DFT results

Task: estimate the r2SCAN result for Ca$_{4}$PdGe$_{3}$ in Pmm2.
Answer: Ca-3d N(E$_{F}$) per eV per Ca atom 0.44, Pd-4d N(E$_{F}$) per eV per Pd atom 0.21, Ge-4s N(E$_{F}$) per eV per Ge atom 0.040 and Ge-4p N(E$_{F}$) per eV per Ge atom 0.43

Q: What does r2SCAN give for Sr2Zn3Al2 in C2/m?
A: The Sr-4d N(E$_{F}$) per eV per Sr atom is 0.62, the Zn-3d N(E$_{F}$) per eV per Zn atom is 0.009 and the Al-3p N(E$_{F}$) per eV per Al atom is 0.39.

Q: What does r2SCAN give for Ca$_{2}$PdPt in Fm-3m?
A: The Ca-3d N(E$_{F}$) per eV per Ca atom is 0.15, the Pd-4d N(E$_{F}$) per eV per Pd atom is 0.076 and the Pt-5d N(E$_{F}$) per eV per Pt atom is 0.13.

Task: estimate the r2SCAN result for Ti$_{5}$Si$_{2}$P$_{2}$ in Cmce.
Answer: Ti-3d N(E$_{F}$) per eV per Ti atom 0.49, Si-3p N(E$_{F}$) per eV per Si atom 0.043 and P-3p N(E$_{F}$) per eV per P atom 0.042

Q: What does r2SCAN give for ScAuGa2 in Cmcm?
A: The Sc-3d N(E$_{F}$) per eV per Sc atom is 0.79, the Au-5d N(E$_{F}$) per eV per Au atom is 0.13, the Ga-4s N(E$_{F}$) per eV per Ga atom is 0.070 and the Ga-4p N(E$_{F}$) per eV per Ga atom is 0.22.

Q: What does r2SCAN give for LaCuSn in F-43m?
A: The La-5d N(E$_{F}$) per eV per La atom is 0.11, the La-4f N(E$_{F}$) per eV per La atom is 0.009, the Cu-3d N(E$_{F}$) per eV per Cu atom is 0.011, the Sn-5s N(E$_{F}$) per eV per Sn atom is 0.00 and the Sn-5p N(E$_{F}$) per eV per Sn atom is 0.051.

Task: estimate the r2SCAN+rVV10 result for Ba$_{2}$Pd$_{3}$AuBi$_{4}$ in P-4m2.
Answer: Ba-5d N(E$_{F}$) per eV per Ba atom 0.39, Pd-4d N(E$_{F}$) per eV per Pd atom 0.30, Au-5d N(E$_{F}$) per eV per Au atom 0.12, Bi-6s N(E$_{F}$) per eV per Bi atom 0.045 and Bi-6p N(E$_{F}$) per eV per Bi atom 0.55

Q: What does r2SCAN give for Zr$_{2}$InSb$_{3}$ in P-4m2?
A: The Zr-4d N(E$_{F}$) per eV per Zr atom is 0.54, the In-5s N(E$_{F}$) per eV per In atom is 0.044, the In-5p N(E$_{F}$) per eV per In atom is 0.26, the Sb-5s N(E$_{F}$) per eV per Sb atom is 0.013 and the Sb-5p N(E$_{F}$) per eV per Sb atom is 0.20.

Q: What does r2SCAN+rVV10 give for CrTeS in P3m1?
A: The Cr-3d N(E$_{F}$) per eV per Cr atom is 0.34, the Te-5s N(E$_{F}$) per eV per Te atom is 0.009, the Te-5p N(E$_{F}$) per eV per Te atom is 0.48 and the S-3p N(E$_{F}$) per eV per S atom is 0.22.

Q: What does r2SCAN+rVV10 give for Y$_{4}$Sb$_{2}$AsSe in P2/m?
A: The Y-4d N(E$_{F}$) per eV per Y atom is 0.37, the Sb-5s N(E$_{F}$) per eV per Sb atom is 0.002, the Sb-5p N(E$_{F}$) per eV per Sb atom is 0.081, the As-4s N(E$_{F}$) per eV per As atom is 0.002, the As-4p N(E$_{F}$) per eV per As atom is 0.060 and the Se-4p N(E$_{F}$) per eV per Se atom is 0.046.

Task: estimate the r2SCAN result for LaZn$_{11}$Al in C2/m.
Answer: La-5d N(E$_{F}$) per eV per La atom 0.58, La-4f N(E$_{F}$) per eV per La atom 0.10, Zn-3d N(E$_{F}$) per eV per Zn atom 0.006 and Al-3p N(E$_{F}$) per eV per Al atom 0.26

Q: What does r2SCAN give for Co$_{2}$Rh$_{3}$Pt$_{3}$ in Pmmm?
A: The Co-3d N(E$_{F}$) per eV per Co atom is 0.78, the Rh-4d N(E$_{F}$) per eV per Rh atom is 0.95 and the Pt-5d N(E$_{F}$) per eV per Pt atom is 0.58.

Q: What does r2SCAN give for Ca2La2Pt3 in R-3m?
A: The Ca-3d N(E$_{F}$) per eV per Ca atom is 0.41, the La-5d N(E$_{F}$) per eV per La atom is 0.97, the La-4f N(E$_{F}$) per eV per La atom is 0.090 and the Pt-5d N(E$_{F}$) per eV per Pt atom is 0.17.

Q: What does r2SCAN give for VRhGe in Pnma?
A: The V-3d N(E$_{F}$) per eV per V atom is 1.44, the Rh-4d N(E$_{F}$) per eV per Rh atom is 0.52, the Ge-4s N(E$_{F}$) per eV per Ge atom is 0.032 and the Ge-4p N(E$_{F}$) per eV per Ge atom is 0.23.

Task: estimate the r2SCAN result for half-Heusler MgNiBi in F-43m.
Answer: Ni-3d N(E$_{F}$) per eV per Ni atom 0.59, Bi-6s N(E$_{F}$) per eV per Bi atom 0.032 and Bi-6p N(E$_{F}$) per eV per Bi atom 0.59

Q: What does r2SCAN give for Mo$_{4}$Ni$_{2}$C in Fd-3m?
A: The Mo-4d N(E$_{F}$) per eV per Mo atom is 0.80, the Ni-3d N(E$_{F}$) per eV per Ni atom is 0.47 and the C-2p N(E$_{F}$) per eV per C atom is 0.13.

Task: estimate the r2SCAN result for Ba2PdGa3 in Fmmm.
Answer: Ba-5d N(E$_{F}$) per eV per Ba atom 0.51, Pd-4d N(E$_{F}$) per eV per Pd atom 0.17, Ga-4s N(E$_{F}$) per eV per Ga atom 0.050 and Ga-4p N(E$_{F}$) per eV per Ga atom 0.62

Task: estimate the r2SCAN result for La$_{2}$InSn in Amm2.
Answer: La-5d N(E$_{F}$) per eV per La atom 0.76, La-4f N(E$_{F}$) per eV per La atom 0.049, In-5s N(E$_{F}$) per eV per In atom 0.012, In-5p N(E$_{F}$) per eV per In atom 0.22, Sn-5s N(E$_{F}$) per eV per Sn atom 0.010 and Sn-5p N(E$_{F}$) per eV per Sn atom 0.12

Q: What does r2SCAN give for Pd$_{8}$BiSb$_{2}$ in P-1?
A: The Pd-4d N(E$_{F}$) per eV per Pd atom is 0.20, the Bi-6s N(E$_{F}$) per eV per Bi atom is 0.044, the Bi-6p N(E$_{F}$) per eV per Bi atom is 0.41, the Sb-5s N(E$_{F}$) per eV per Sb atom is 0.050 and the Sb-5p N(E$_{F}$) per eV per Sb atom is 0.29.

Task: estimate the r2SCAN result for NbFe$_{2}$Ni in P4/mmm.
Answer: Nb-4d N(E$_{F}$) per eV per Nb atom 0.26, Fe-3d N(E$_{F}$) per eV per Fe atom 0.58 and Ni-3d N(E$_{F}$) per eV per Ni atom 0.29

Q: What does r2SCAN give for Mn2FeB2 in Cmmm?
A: The Mn-3d N(E$_{F}$) per eV per Mn atom is 0.57, the Fe-3d N(E$_{F}$) per eV per Fe atom is 0.61 and the B-2p N(E$_{F}$) per eV per B atom is 0.11.

Q: What does r2SCAN give for La$_{3}$Pd$_{2}$Sn$_{4}$ in C2/m?
A: The La-5d N(E$_{F}$) per eV per La atom is 0.63, the La-4f N(E$_{F}$) per eV per La atom is 0.075, the Pd-4d N(E$_{F}$) per eV per Pd atom is 0.24, the Sn-5s N(E$_{F}$) per eV per Sn atom is 0.015 and the Sn-5p N(E$_{F}$) per eV per Sn atom is 0.44.

Task: estimate the r2SCAN+rVV10 result for Y$_{6}$Si$_{2}$BiSe$_{3}$ in C2/m.
Answer: Y-4d N(E$_{F}$) per eV per Y atom 0.30, Si-3p N(E$_{F}$) per eV per Si atom 0.083, Bi-6s N(E$_{F}$) per eV per Bi atom 0.001, Bi-6p N(E$_{F}$) per eV per Bi atom 0.086 and Se-4p N(E$_{F}$) per eV per Se atom 0.040

Q: What does r2SCAN give for Cu$_{6}$Au$_{2}$Ga in C2/m?
A: The Cu-3d N(E$_{F}$) per eV per Cu atom is 0.089, the Au-5d N(E$_{F}$) per eV per Au atom is 0.089, the Ga-4s N(E$_{F}$) per eV per Ga atom is 0.11 and the Ga-4p N(E$_{F}$) per eV per Ga atom is 0.47.